Simulation summary

When Be2SnPbAs4 (I-4) is calculated with r²SCAN, the volume per atom is 22.8 Å³/atom.

We ran GGA-PBEsol on CaLaPt2Ni6B2 (P6/mmm) and found that its N(E) within ~0.4 eV of E_F is 0.453 states/eV per atom.

When MnFeGe (P6_3/mmc) (at 9 GPa) is calculated with GGA-PBEsol, the relative volume change is -3.898 %.

We ran GGA-PBEsol on HfS2 (P4_2/nmc) and found that its direction-averaged hole mass m_h (harmonic mean) is 0.349 m0.

We ran GGA-PBEsol on ordered Mg0.25Cd0.25Zn0.5S (R3m) and found that its direction-averaged hole mass m_h (harmonic mean) is 0.502 m0.

We ran r²SCAN on KSnS2 (R-3m) and found that its bulk modulus B is 40 GPa.

When Na4CuI5 (R-3m) is calculated with HSE, the calculated direct gap E_g,dir is 3.401 eV.

We ran LDA on NbCu2CoAl2 (Pmma) and found that its N(E) within ~0.4 eV of E_F is 0.547 states/eV per atom.

We ran GGA-PBEsol on W2Mo5Co (Pmmm) and found that its v_L (polycrystal) is 5.835 km/s, its v_t (polycrystal) is 3.001 km/s and its Debye temperature from elastic constants is 407.1 K.

We ran MACE-MPA-0 (machine-learned potential) on In2GaPAs2 (I-4m2) (remark: without LO-TO splitting) and found that its highest optical phonon frequency at Γ is 305 cm-1.

We ran HSE on Pd3Ni4 (Imm2) (spins ferromagnetic) and found that its magnetic moment is 0.68 μ_B/atom.

We ran GGA-PBEsol on TaP (I41md) (+1.5% biaxial strain in the (100) plane) and found that its volume per atom is 15.7 Å³/atom.

We ran r²SCAN on Mo3Al2C (P4132) and found that its a-axis length is 6.857 Å, its theoretical density is 7.290 g/cm³, its average distance from each atom to its closest neighbor is 2.285 Å, its distance from molybdenum to the closest atom in its first coordination shell is 2.152 Å and its first-shell Mo bond distance (max.) is 2.152 Å. In experiments on it, a = 6.862 Å (β-Mn type, polycrystal, powder x-ray diffraction).

We ran PET-OMat-S (machine-learned potential) on Mg3La3NiPd2 (P-62m) (remark: without LO-TO splitting) and found that its highest optical phonon frequency at Γ is 247 cm-1.

When B2PAs (I-42d) (+0.8% uniaxial strain along [001]) is calculated with GFN1-xTB (tight binding), the effective mass of electrons is 0.40 m0.

We ran HSE on MgScInSiO6 (R3) (remark: doubtful) and found that its direction-averaged hole mass m_h (harmonic mean) is 1.740 m0.